First-principles data

Within HSE06, the neutral point defect V_Ti (site 2 of 2) in AlGaCu2Co2Ti2 [#115] (32 atoms per supercell) is found to have a near-Fermi-level density of states (DOS, window half-width ≈ 0.4 eV) of 0.541 states/eV per atom.

The neutral point defect V_Si (next to 3 Al and 6 Y) in AlYSi [#157] (27 atoms per supercell) was studied in PBEsol, where its near-Fermi-level density of states (DOS, window half-width ≈ 0.4 eV) equals 0.509 states/eV per atom.

Within rev-vdW-DF2, alpha-stannous oxide is found to have a near-Fermi-level density of states (DOS, window half-width ≈ 0.4 eV) of 0.041 states/eV per atom.

Ta2Ba3LiO9 [#164] was studied in LAK, where its near-Fermi-level density of states (DOS, window half-width ≈ 0.4 eV) equals 0.625 states/eV per atom.

Within r2SCAN, the point defect Ti_Hf in NiNbHfGe2 [#12] (1 of 6 replaced) is found to have a near-Fermi-level density of states (DOS, window half-width ≈ 0.4 eV) of 0.489 states/eV per atom.

Within AM05, the neutral point defect V_Pd in PdCoSi4 [#166] (24 atoms per supercell) is found to have a near-Fermi-level density of states (DOS, window half-width ≈ 0.4 eV) of 0.297 states/eV per atom.

Ni2As [#225] was studied in HSE06, where its near-Fermi-level density of states (DOS, window half-width ≈ 0.4 eV) equals 0.597 states/eV per atom.

The point defect Bi_Mg in AlB2-type magnesium diboride [#191] (4.17% Bi doping) was studied in r2SCAN, where its near-Fermi-level density of states (DOS, window half-width ≈ 0.4 eV) equals 0.212 states/eV per atom.

Within r2SCAN, a neutral Co vacancy (next to 6 Co and 6 Ir) in Ir3Co5 [I4/mmm] (32-atom cell) is found to have a near-Fermi-level density of states (DOS, window half-width ≈ 0.4 eV) of 1.013 states/eV per atom, an electron spin polarization in an energy window around EF of -38.22 %, a net μ_spin per cell of 47.67 μB and a largest on-site spin moment of 2.143 μB.

Within rVV10, Ta2W3S9Se [R3m] is found to have a near-Fermi-level density of states (DOS, window half-width ≈ 0.4 eV) of 0.288 states/eV per atom.

Within HSE06, a neutral Co vacancy in CoAl3 [P42/mnm] (32-atom cell) is found to have a near-Fermi-level density of states (DOS, window half-width ≈ 0.4 eV) of 0.206 states/eV per atom.

Within r2SCAN, Y3MgBa3Se8 [#166] is found to have a near-Fermi-level density of states (DOS, window half-width ≈ 0.4 eV) of 0.215 states/eV per atom.

The point defect Hf_Ti in cubic Laves phase Cr2Ti (1 of 8 replaced) was studied in PBEsol, where its near-Fermi-level density of states (DOS, window half-width ≈ 0.4 eV) equals 0.671 states/eV per atom.

Within mBEEF, the neutral point defect V_Nb in RuNbK2O6 [#225] (40 atoms per supercell) (remark: doubtful) is found to have a near-Fermi-level density of states (DOS, window half-width ≈ 0.4 eV) of 0.269 states/eV per atom.

Sc4As3Te [#65] was studied in PBEsol, where its near-Fermi-level density of states (DOS, window half-width ≈ 0.4 eV) equals 0.295 states/eV per atom.

The neutral point defect V_Mo in Mo2MgSi2 [#127] (30 atoms per supercell) was studied in LDA, where its near-Fermi-level density of states (DOS, window half-width ≈ 0.4 eV) equals 0.324 states/eV per atom.